Formula; System; Functional; ¹⁴N isotropic hyperfine coupling constant [MHz]; Axial part b of the ¹⁴N hyperfine interaction (A∥ = a_iso + 2b) [MHz]; e²Qq/h (¹⁴N) [MHz]; Voronoi spin population of the atom [electrons]
w-AlN; aluminum-site magnesium next to a hydrogen interstitial, charge +1, spin 1/2, about Cs symmetry, nucleus: N with 3 Al at 1.91 Å and 1 Mg at 2.23 Å, with the most spin; PBEsol on HSE06 geometries; 7.29; 16.3; 2.62; 0.351